Computed values

HSE06 hybrid DFT run on V_C near the interface of SiO2 on polar 4H-SiC surfaces (interface model 3), in 4H-SiC, 3.8 Å from Si-face SiO2/4H-SiC(0001) interface 1, site coordinated by 4 Si (remark: one site in one model) finished: net spin magnetic moment in charge state -2 = 0.00 μB, shortest distance between Si atoms on opposite sides of the vacancy, charge state -2 = 2.47 angstrom
HSE06 hybrid DFT run on (V_O + Cl) near the interface of amorphous SiO2 with overlying monoclinic HfO2(001), d = 0.2 Å from interface 1 into m-HfO2 (remark: one site in one model; the defect moves or rebonds away from this site; its depth differs with its charge) finished: net spin magnetic moment in charge state +1 = 0.00 μB, d(Cl–Si), shortest bond of the Cl atom, q = +1 = 2.058 angstrom, partial charge of the chlorine atom from intrinsic atomic orbitals, charge state +1 = -0.15 e